DFT results

Calculations on the calcium beryllium phosphide CaBe$_{2}$P$_{2}$ (P-3m1) with r²SCAN+rVV10 yield a shear modulus of 66 GPa and a Young's modulus of 159 GPa.
With BEEF-vdW, we obtain for intermetallic Sc$_{4}$Zr$_{2}$Ti$_{3}$Al$_{19}$ (P4/mmm) a volume of 17.2 Å³/atom.
With r²SCAN+rVV10, we obtain for the (201) surface plane of TaOI$_{3}$ (P2$_{1}$/m) a surface energy of 0.12 J/m2.
Calculations on the silver molybdenum oxide Ag$_{12}$Mo$_{4}$O$_{17}$ (R-3m) with r²SCAN+U yield a density of 6.57 g/cm³ and an energy above competing phases of 27 meV/atom.
With r²SCAN+rVV10, we obtain for CsLi$_{11}$Ta$_{2}$Sb$_{2}$S$_{16}$ (P-1) a density of 2.94 g/cm³ and a cohesive energy of 3.98 eV/atom.
With HSE06, we obtain for ordered W$_{0.5}$Mo$_{0.5}$O$_{3}$ (R3m) a volume of 14.0 Å³/atom.
Calculations on La$_{4}$Sb$_{3}$N (I-42d) with r²SCAN+rVV10 yield a density of 6.22 g/cm³ and a cohesive energy of 5.22 eV/atom.
With r²SCAN+U, we obtain for Ca$_{8}$Ni$_{15}$AlO$_{24}$(O$_{2}$)$_{8}$ (Pm) a density of 3.78 g/cm³ and an energy above competing phases of 123 meV/atom.